Simulation summary

With r²SCAN, we obtain for a Ga atom (with a share of the trapped electrons; neighbours O at 1.87, 1.97 and 2.02 Å; nearest metal Ga at 2.54 Å; 1.78 Å from the defect) at an O vacancy holding one H (charge -1; as H on metal; the missing O was bonded to 2 Ga and 1 Zn; nearest metals Ga at 1.4 Å, Ga at 1.8 Å, Zn at 2.8 Å, Ga at 3.2 Å and Ga at 3.3 Å) in amorphous Ga-Zn mixed oxide with a molar Ga-to-Zn ratio of 5:1 (remark: such values missed their lab check; a learned potential made the glass; metals trap two of the electrons; the sign means little, as η is near 1) a nuclear quadrupole coupling constant C_Q of ⁷¹Ga of -23.9 MHz and an electric field gradient asymmetry parameter of 0.90.
Calculations on Be on Al's site next to Ti on Al's site in wurtzite AlN [P63mc] (charge +1, spin 1/2, about Cs symmetry, nucleus: Ti with 4 N at 1.91 Å, part of the defect, 5.0 Å from the atom with the most spin) with DD-PBE0 on HSE06 geometries yield a spin-up minus spin-down electron count in the atom's Voronoi cell of 0.004 electrons.
With r²SCAN+rVV10, we obtain for a loss peak (mostly the Si-H stretch of SiH3 bonded to O; the lower in wavenumber of 2 such) in the infrared difference spectrum (after less before, reacting groups only, field normal to the surface, 20 cm-1 line width) of the step O-SiH3* + H2O → O-SiH2(OH)* + H2 (earlier: SiH3(NiPr2) binds at O-H and loses NiPr2 as HNiPr2) on amorphous InGaZnO4 with 6.9 OH per nm² (1.2 nm² cell) (remark: such values missed their lab check in r2SCAN+rVV10; one small patch, and a learned potential made the glass; the product may have lower forms) a harmonic frequency ω of 2167 cm⁻¹.
Calculations on InGaZnO4 (R3m) with [Sn_Zn] = 4.9×10²⁰ cm⁻³ (4% of all Zn sites) (Ga/Zn layer-ordered crystal, periodic neutral dopants, pristine r2SCAN cell, no SOC) with LAK on r²SCAN geometries (remark: not checked against measurements) yield a rigid-band Fermi level above the CBM of the pristine host at the same electron density of 1.107 eV and a DOS at the Fermi level in the rigid-band approximation (undoped host, same electron density) of 1.7e+21 per eV per cm³.